First-principles data

r2SCAN meta-GGA predicts that LaYScAlO6 in R3 (-1% uniaxial strain along [11-20]) (remark: doubtful) has a directional harmonic mean hole mass ⟨1/m_h*⟩⁻¹ of 1.829 m0.
r2SCAN meta-GGA predicts that Rb2NiCl5 in I4mm has a directional harmonic mean hole mass ⟨1/m_h*⟩⁻¹ of 1.776 m0, a G_Hill of 7.11 GPa, a VRH-averaged elastic modulus E of 18.31 GPa, a C11 of 22.40 GPa, a C12 of 8.88 GPa and a C13 of 11.43 GPa.
vdW-DF-cx gives scandium orthoarsenate (ScAsO4) in P2_1/c a directional harmonic mean hole mass ⟨1/m_h*⟩⁻¹ of 2.053 m0.
r²SCAN+D3(BJ) gives Sc2Si4O11 in P-1 (remark: doubtful) a directional harmonic mean hole mass ⟨1/m_h*⟩⁻¹ of 5.635 m0.
vdW-DF-cx predicts that As2SSe2 in C2/m (at 0.5 GPa) (remark: doubtful) has a directional harmonic mean hole mass ⟨1/m_h*⟩⁻¹ of 0.337 m0.
optB88-vdW gives BiAs5Se6Te3 in P3m1 a directional harmonic mean hole mass ⟨1/m_h*⟩⁻¹ of 0.386 m0.
mBEEF predicts that Cd2Al3GaS8 in C2 (remark: doubtful) has a directional harmonic mean hole mass ⟨1/m_h*⟩⁻¹ of 0.997 m0.
r2SCAN meta-GGA predicts that SrNiBr6 in R-3 (remark: doubtful) has a directional harmonic mean hole mass ⟨1/m_h*⟩⁻¹ of 2.329 m0.
r²SCAN-L gives K4HClBr2 in P2/m (remark: doubtful) a directional harmonic mean hole mass ⟨1/m_h*⟩⁻¹ of 5.437 m0.
HSE06 hybrid DFT predicts that MgLu2SiO6 in R-3 (remark: doubtful) has a directional harmonic mean hole mass ⟨1/m_h*⟩⁻¹ of 0.948 m0.
DFT (PBEsol) predicts that Tl2PdF3Cl in Amm2 has a directional harmonic mean hole mass ⟨1/m_h*⟩⁻¹ of 0.850 m0, a G_Hill of 8.70 GPa, a VRH-averaged elastic modulus E of 23.24 GPa, a Poisson's ratio (Voigt–Reuss–Hill average) of 0.336 and a longitudinal wave velocity of the polycrystalline aggregate of 2.290 km/s.
GLLB-SC gives KNaTl2Cl8 in I-4 (remark: doubtful) a directional harmonic mean hole mass ⟨1/m_h*⟩⁻¹ of 3.036 m0.